First-principles data

When a Cl atom (bonded to Ti, and to Zn of the surface) of intact adsorbed TiCl4 on bare a-InGaZnO4 (at a coverage of 0.86/nm²) is calculated with r2SCAN+rVV10 (remark: one small patch, and a learned potential made the glass), the bond length Cl-Ti is 2.47 Å, the bond length Cl-Zn (to the surface) is 2.27 Å and the height above the adsorbate-free surface's top heavy atom is 0.6 Å.

When a Cl atom (bonded to Ti of the surface) of the adsorbed product of the step MoO2Cl* → MoO2* + Cl* (earlier: MoO2Cl2 dissociates at its bond to Cl) on clean (101) face of TiO2 in the anatase structure (at a coverage of 0.86/nm²) is calculated with r2SCAN+rVV10 (remark: the product may have lower forms), the bond length Cl-Ti (to the surface) is 2.24 Å and the height above the adsorbate-free surface's top heavy atom is 1.6 Å.

When a Cl atom (in Cl2Ti; bonded to Ti, and to Mo of the surface) of reacted TiCl4 (split into Cl2Ti (on Mo and O) and 2 × Cl (on Mo)) on (110) surface of molybdenum with a 2×1 superstructure of oxygen in threefold hollows at half-monolayer coverage (at a coverage of 0.89/nm²) is calculated with r2SCAN+rVV10 (remark: other products may be lower), the bond length Cl-Ti is 2.33 Å, the bond length Cl-Mo (to the surface) is 2.53 Å and the height above the adsorbate-free surface's top heavy atom is 1.4 Å.

When a Cl atom (bonded to Ti of the surface; one of 2 alike) of reacted SiH2Cl2 (split into SiH2 (on Si and Ti) and 2 × Cl (on Ti)) on pristine C54 TiSi2(001) (at a coverage of 0.64/nm²) is calculated with r2SCAN+rVV10 (remark: the thin slab distorts; the surface is metastable, as it has a lower form; other products may be lower), the bond length Cl-Ti (to the surface) is 2.26 Å and the height above the adsorbate-free surface's top heavy atom is 2.4 Å.

When a Cl atom (bonded to Ti, and to 3 Ru of the surface) of intact adsorbed TiCl4 on 0.25 ML O(hcp)/Ru(0001)-(2×2) (at a coverage of 0.99/nm²) is calculated with r2SCAN+rVV10 (remark: partly dissociated, with a bond stretched by over 18%; at best metastable, as a reacted form is lower; a bond of the surface opens), the bond length Cl-Ti is 2.71 Å, the shortest bond length Cl-Ru (to the surface) is 2.45 Å, the longest bond length Cl-Ru (to the surface) is 2.70 Å and the height above the adsorbate-free surface's top heavy atom is 0.9 Å.

When a Cl atom (bonded to Ti; one of 4 alike) of intact adsorbed TiCl4 on amorphous Al2O3 surface with OH at an areal density of 7.2 nm⁻² (at a coverage of 0.90/nm²) is calculated with r2SCAN+rVV10 (remark: one small patch, and a learned potential made the glass; the surface is metastable, as it has a lower form), the bond length Cl-Ti is 2.31 Å and the height above the adsorbate-free surface's top heavy atom is 0.1 Å.

We ran r2SCAN+rVV10 on a Cl atom (in Cl2Ti; bonded to Ti) of the adsorbed product of the step TiCl3* → TiCl2* + Cl* (earlier: TiCl4 dissociates at its bond to Cl) on clean Ir(111) surface (at a coverage of 0.98/nm²) (remark: the product may have lower forms) and found that its bond length Cl-Ti is 2.22 Å and its height above the adsorbate-free surface's top heavy atom is 3.5 Å.

We ran r2SCAN+rVV10 on a Cl atom (bonded to Ti of the surface) of adsorbed atomic Cl on clean (100)-oriented TiN surface (at a coverage of 0.86/nm²) and found that its bond length Cl-Ti (to the surface) is 2.35 Å and its height above the adsorbate-free surface's top heavy atom is 2.4 Å.

When a Cl atom (bonded to Ti, and to Hf of the surface; one of 2 alike) of intact adsorbed TiCl4 on OH-terminated m-HfO2(-111) (terminal OH: 2.3 nm⁻², bridging OH: 2.3 nm⁻²) (at a coverage of 0.76/nm²) is calculated with r2SCAN+rVV10 (remark: a bond of the surface opens), the bond length Cl-Ti is 2.51 Å, the bond length Cl-Hf (to the surface) is 2.60 Å and the height above the adsorbate-free surface's top heavy atom is 0.9 Å.